{"formula": "Ca3MnCuO5", "sg": "Imm2", "xc": "GGA-PBEsol", "enthalpy of mixing ΔH_mix from the Immm end members Ca3Cu2O5 and Ca3Mn2O5 [meV/atom]": -14.18, "νH": 0.262, "polycrystalline longitudinal sound velocity [km/s]": 6.931, "S-wave velocity of the polycrystalline material [km/s]": 3.938, "Debye temperature from elastic constants [K]": 569.0}